Simulation summary

r2SCAN meta-GGA run on (001)-oriented Zr2BN surface (Cmcm), 12.7 Å film finished: work function = 3.2 eV
r2SCAN meta-GGA run on Pt4UB (P6/mmm) finished: average DOS within approximately ±0.4 eV of the Fermi level = 0.911 states/eV per atom, spin polarization ratio near the Fermi energy = 66.48 %, maximum spin magnetic moment on a single atom = 2.469 μB
HSE06 hybrid DFT run on (110)-oriented IrV2Te6 surface (C2/m), 7.7 Å film finished: total magnetic moment per atom = 0.3 Bohr magnetons per atom
HISS run on CaGeO3 perovskite (Pnma), (001) surface, 7.9 Å film finished: computed smallest direct gap = 4.037 eV
r2SCAN meta-GGA run on (010)-oriented RuTi2 surface (Cmcm), 13.2 Å film finished: average nearest-neighbour interatomic distance = 2.569 Å, vertical distance between the film's topmost and bottommost nuclei = 11.18 Å, closest atom–atom distance = 2.438 Å
HISS+SOC run on (100)-oriented NiHfGe2 surface (P4/nmm), 9.5 Å film finished: computed electronic band gap = 0.0 eV
DFT-LDA run on (11-20)-oriented TlMgCsCl6 surface (P312), 13.3 Å film finished: ionisation energy = 7.1 eV
r2SCAN meta-GGA run on (001)-oriented VNbSi surface (Pnma), 11.8 Å film finished: E_surf = 2.9 J m⁻²
PET-MAD-S 1.6 (machine-learned potential) run on GaMo2B (P6_3/mmc) (remark: without LO-TO splitting) finished: highest phonon wavenumber at q = 0 (without LO–TO splitting) = 685 cm-1
DFT (PBEsol) run on AuCuGa2O4 (P-6m2) finished: elastic stiffness c33 = 476.0 GPa, elastic stiffness c44 = 29.75 GPa, ν (Hill average) = 0.343, polycrystalline longitudinal sound velocity = 5.473 km s⁻¹, transverse sound velocity vt of the polycrystalline aggregate = 2.679 km s⁻¹, θD from elastic constants = 397.6 K
MS-B86bl run on In8N5P3 (Pm) finished: average DOS within approximately ±0.4 eV of the Fermi level = 0.069 states/eV per atom
optB88-vdW run on Ta2Hf3S3Se7 (P3m1), neutral missing Se atom (site 7 of 7), 45-atom cell finished: average DOS within approximately ±0.4 eV of the Fermi level = 0.437 states/eV per atom
PET-OMat-S (machine-learned potential) run on CrFe2Rh3 (Cmmm) finished: G_VRH = 91.59 GPa, modulus of elasticity (Hill average) = 222.6 GPa, ν (Hill average) = 0.215, polycrystalline longitudinal sound velocity = 5.041 km s⁻¹, transverse sound velocity vt of the polycrystalline aggregate = 3.038 km s⁻¹, θD from elastic constants = 423.5 K
HSE06 hybrid DFT run on (100)-oriented AcLi2BS4 surface (I-42m), 12.6 Å film finished: electron affinity = 3.7 eV
HSE06 hybrid DFT run on (100)-oriented Al3ZnPt4 surface (I4/mmm), 4.0 Å film finished: work function = 4.8 eV
r2SCAN meta-GGA run on ZnCd2S2Se (Cmc2_1) finished: average volume per atom = 24 Å3/atom
r2SCAN+rVV10 run on (101)-oriented ThCr2Si2-type Co2RbSe2 surface, 11.0 Å film finished: total magnetic moment per atom = 1.0 Bohr magnetons per atom
DFT (PBEsol) run on Pd2ScMg2 (P-3m1), Mg-site Ag, 1 in 12 finished: average DOS within approximately ±0.4 eV of the Fermi level = 0.531 states/eV per atom
SOGGA11 run on La2Pd3RuGe4 (P-4m2) finished: average DOS within approximately ±0.4 eV of the Fermi level = 0.497 states/eV per atom
HSE06 hybrid DFT run on Sc6Ir5 (Immm) finished: ΔEf = -1.1 eV per atom
r2SCAN meta-GGA run on IrMgGe (P-62m), Ge-site In (next to 3 Ir and 6 Mg), 1 in 9 finished: unit cell dimension a = 6.671 Å, unit cell dimension c = 3.769 Å, average distance from the impurity site to the 9 nearest atoms = 2.776 Å, ΔV/V (per-atom volumes) = 1.579 %
HSE06 hybrid DFT run on LaPd4Ag2 (I4/mmm), neutral Ag-on-Pd antisite, 28-atom cell finished: average DOS within approximately ±0.4 eV of the Fermi level = 0.297 states/eV per atom
DFT (PBEsol) run on YbB12 (Fm-3m), (001) surface, 3.7 Å film finished: E_surf = 3.8 J m⁻²
r2SCAN+SOC run on (110)-oriented Ga2CuPd3 surface (P4/mmm), 6.6 Å film (remark: doubtful: it includes the strain energy of another functional's geometry) finished: E_surf = 1.0 J m⁻²
SevenNet-0 (machine-learned potential) run on Cu3SrBaO5 (Amm2) finished: ΔEf = -1.5 eV per atom
optB88-vdW run on (110)-oriented NbTi2C2N surface (I4mm), 13.0 Å film (remark: doubtful: it includes the strain energy of another functional's geometry) finished: E_surf = 1.7 J m⁻²
rVV10 run on SeS2 (P1) finished: unit cell dimension a = 4.391 Å, b lattice parameter = 6.308 Å, unit cell dimension c = 6.336 Å
HSE12s run on VCa2N3 (Cmc2_1), neutral native N interstitial, 36-atom cell finished: computed largest gap near EF = 2.391 eV, computed HOMO-LUMO energy gap ΔEHL = 2.391 eV, net spin magnetization integrated over the cell = 1 μB, maximum spin magnetic moment on a single atom = 0.284 μB
r2SCAN meta-GGA run on (110)-oriented Sn2Pt3 surface (Pnma), 8.9 Å film finished: average nearest-neighbour interatomic distance = 2.642 Å, vertical distance between the film's topmost and bottommost nuclei = 7.390 Å, closest atom–atom distance = 2.585 Å
optB88-vdW run on AuPt3La (Imm2) (remark: doubtful: it includes the strain energy of another functional's geometry) finished: ΔEf = -0.6 eV per atom
HSE12s run on Sc2S2Se (Immm), (100) surface, 7.4 Å film finished: computed electronic band gap = 2.1 eV
SG4 run on (100)-oriented In4Co2Sc5 surface (Pbam), 11.2 Å film (remark: doubtful: it includes the strain energy of another functional's geometry) finished: E_surf = 1.4 J m⁻²